Calculated properties

| compound | space group | system | method | remark | result |
|---|---|---|---|---|---|
| beta-gallium oxide | C2/m, no. 12 | pair made of Ge substituting for Ga and interstitial O, defect charge -1, Ga site with CN = 4, host d(Ga–O) = 1.84–1.87 Å | r2SCAN meta-GGA | - | Bader charge on a single O atom at 2.9 Å from the defect centre -1.30 e; average net Bader charge of 2 oxygen atoms at a distance of 3.0 Å from the defect centre -1.29 e; Bader charge on a single Ga atom at 3.0 Å from the defect centre 1.99 e; Bader charge on a single Ga atom at 3.4 Å from the defect centre 1.91 e; Bader charge on a single O atom at 3.5 Å from the defect centre -1.30 e; average net Bader charge of 2 gallium atoms at a distance of 3.7 Å from the defect centre 2.00 e |
| a-InGaZnO4 (low density, 4.75 g/cc) | - | O atom (bonded to 1 In, 1 Ga and 2 Zn; 3.79 Å from the defect) at an O vacancy holding two H (charge +2; as one H on metal and a hydroxyl; the missing O was bonded to 2 In, 1 Ga and 1 Zn; nearest metals Zn at 2.0 Å, Ga at 2.1 Å, In at 2.6 Å, In at 2.7 Å and Ga at 3.3 Å) | r2SCAN meta-GGA | such values missed their lab check; a learned potential made the glass | NQCC C_Q for ¹⁷O -2.65 MHz; quadrupolar asymmetry 0.25 |
| monoclinic β-Ga2O3 (C2/m) with 2.78% of the O atoms replaced by F (1.6×10²¹ cm⁻³) | - | periodic supercell, dopant charge state q = 0, site next to 3 Ga (1 on tetrahedral sites), undoped r2SCAN cell parameters, site point group m, SOC not included | r2SCAN meta-GGA | not checked against measurements; another form is close in energy, and other methods may prefer it | Fermi level relative to the conduction band minimum 1.345 eV |
| interstitial N2 molecule in a-InGaZnO of composition In:Ga:Zn = 2:1:1 | - | relative to N2 gas with EF at the conduction band minimum, for a void-adjacent site whose q = 0 configuration is molecular N2 with neither N metal-bound | HSE06 (relaxed in HSE06) | a learned potential made the glass; not checked against measurements; without dispersion; one site in one model | E_f (q = 0) 0.17 eV |